Task: estimate the PET-OMat-S+D3(BJ) (machine-learned potential) result for Ag2CO3 (P21/m) (+2.25% shear strain between [001] and [010]).
Answer: lowest zone-center optical phonon frequency (negative if imaginary) 13.89 cm-1

Task: estimate the r2SCAN result for LaOsSi3 (I4mm) (-3% biaxial strain in the (001) plane, other dimensions held).
Answer: lowest zone-center optical phonon frequency (negative if imaginary) 131.8 cm-1

Task: estimate the PBEsol result for InB4P4Sb (I-4).
Answer: lowest zone-center optical phonon frequency (negative if imaginary) 133.3 cm-1, average electronic part of the relative permittivity 12.15, orientation-averaged phonon thermal conductivity at room temperature 51.00 W/(m·K), phonon thermal conductivity κph in the plane normal to c at room temperature 49.10 W/(m·K), lattice thermal conductivity κL along c at room temperature 54.80 W/(m·K) and average κL at room temperature (isotopically pure) 51.98 W/(m·K)

Task: estimate the r2SCAN result for CoNi3Cu2Sn2 (Fmmm) (at 1.5 GPa).
Answer: lowest zone-center optical phonon frequency (negative if imaginary) 73.97 cm-1